| Formula | Space group | System | Theory | Remark | Result |
|---|---|---|---|---|---|
| beta-Ga2O3 | C2/m | Re on Ga's site, charge +3, spin 1/2, on the Ga site with 6 O at a mean 2.00 Å, about Cs symmetry, nucleus: Ga with 4 O at 1.80 to 1.99 Å, 3.44 Å from the atom with the most spin | hybrid DFT (HSE06) | - | e²qQ/h for ⁶⁹Ga 51.7 MHz; electric field gradient asymmetry parameter 0.05; atomic spin population (Voronoi partitioning) 0.000 electrons |
| anatase titanium(IV) oxide | #141 | complex formed by a N atom occupying an O lattice site and an Al atom occupying a Ti lattice site, charge +1, spin 1/2, about Cs symmetry, nucleus: Al with 4 O at 1.77 to 1.89 Å and 1 N at 1.88 Å, part of the defect, 1.88 Å from the atom with the most spin | r2SCAN on HSE06 geometries | the isotropic part lacks core polarization | isotropic hyperfine parameter a for ²⁷Al -25.0 MHz; ²⁷Al anisotropic hyperfine constant b (A∥ = a + 2b) 0.67 MHz |
| hafnium zirconate (HfZrO₄) | #7 | complex formed by a H interstitial defect and a Sr atom occupying a Hf lattice site, atomically ordered alloy, global-minimum geometry for each charge state q | DFT (r2SCAN) | not checked against measurements | relaxation volume at charge -1, Fermi level at the top of the valence band 15.0 Å³; trace of the relaxation volume tensor for q = -1, E_F at the CBM 12.9 Å³; rate of change of the formation energy with equibiaxial tensile strain in (001), charge -1, Fermi level at the top of the valence band -255 meV/%; strain coefficient of the formation energy for uniaxial stress along [100], tension positive, charge state q = -1, E_F = VBM -57 meV/% |
| cubic Y2O3 | Ia-3 | N on O's site next to a vacancy of Y, charge -1, spin 1/2, on the Y site with 6 O at a mean 2.28 Å, about C1 symmetry | DD-PBE0 on HSE06 geometries | this charge is never the stable one | N↑ − N↓ summed over all N atoms 0.73 electrons; N↑ − N↓ summed over all O atoms 0.25 electrons; N↑ − N↓ summed over all Y atoms 0.02 electrons |
| Ba/Ta co-doped tetragonal Hf₀.₅Zr₀.₅O₂ (P42/nmc) with 3.12% Ba and 6.25% Ta on the cation sites | - | fully relaxed, single Zr₁₅Hf₁₄Ta₂BaO₆₄ SQS | hybrid DFT (HSE06) | the same calculation in r2SCAN+rVV10 missed its lab check; the tetragonal cell is distorted, and is tetragonal only on average | average clamped static dielectric constant 42.2; minimum principal value of the static relative permittivity tensor at fixed strain 19.1; intermediate principal value of the clamped static dielectric tensor 46.7; maximum principal value of the clamped static dielectric tensor (constant strain) 60.8 |
| CuAu-I ordered InGaAs₂ | - | complex formed by a Zn atom occupying a Ga lattice site and a Si atom occupying a Ga lattice site, In and Ga in alternate (001) planes (the real alloy is mostly random), charge 0, Cs symmetry, local vibrational mode: the 2nd highest of 3, mainly a stretch of As-Si | DFT (r2SCAN) | - | harmonic vibrational frequency shift on substituting ³⁰Si for the defect's ²⁸Si -9.7 cm-1 |
| the reaction CHCCHCHCCH2C* + O* → CCH2CCHCHCC* + OH* on Ir(100) | - | - | rev-vdW-DF2 | not checked against measurements | reaction energy with each species adsorbed separately 0.26 eV |
| α-cristobalite SiO2(101) with 4.9 single silanols per nm² | - | band of the rock of CH3 bonded to C (mixed with the skeletal bend at N bonded to two C and Hf; the 7th highest in wavenumber of 7 such; one mode per cell) at the reacting site after the step O-H* + Hf(NEt2)4 → O-Hf(NEt2)3* + HNEt2, 1.6 nm² cell | r2SCAN+rVV10 | not checked against measurements; the product may have lower forms; less sure, as it couples to atoms that were held | IR intensity per cell with the field normal to the surface 0.2 km/mol |
| clean (110) surface of tantalum | - | band of the bend of CH bonded to two C and two Ta (mixed with the C-C stretch of CH bonded to two C and Ta; the 5th highest in wavenumber of 9 such; 2 modes per cell) at the reacting site after the step RuCp2 → Ru(C5H5)* + C5H5*, 1.2 nm² per periodic cell | DFT (PBEsol) | not checked against measurements; the product may have lower forms | IR intensity per cell with the field normal to the surface 1.7 km/mol |
| wurtzite Ga₀.₆₇Sc₀.₃₃N(0001) capacitor with short-circuited Cu(111) electrodes | - | 8 cation layers thick, ordered alloy with minority cations in zigzag chains, fcc Cu strained to match the film, abrupt interfaces, single domain | PBEsol with a finer k-mesh on r2SCAN+rVV10 geometries | the same calculation in r2SCAN+rVV10 missed its lab check; includes any change in the interface's bonding | n-type SBH difference between polarization states (away from minus toward the electrode) -0.02 eV |
| hexagonal lanthanum sesquioxide | #164 | complex formed by a vacancy on the La sublattice and a Ge atom occupying a La lattice site, charge -1, spin 1/2, about C1 symmetry, nucleus: La with 7 O at 2.33 to 2.73 Å, 2.59 Å from the atom with the most spin | PBEsol on HSE06 geometries | this charge is never the stable one | atomic spin population (Voronoi partitioning) 0.011 electrons |
| gas-phase ligand exchange InCl3 + Si(CH3)3(N(CH3)2) → In(N(CH3)2)Cl2 + SiCl(CH3)3 | - | - | ωB97X-D3(BJ) | - | r(In–N) for the bond formed in the first product 1.98 angstrom; first-product Mayer bond order for the newly created In–N bond 1.10; partial atomic charge (Hirshfeld) on In in product 1 0.66 e; length of the new silicon–chlorine bond in the second reaction product 2.08 angstrom; MBO(Si–Cl) for the new bond in the second product 1.09; Hirshfeld atomic charge of Si in the second reaction product 0.39 e |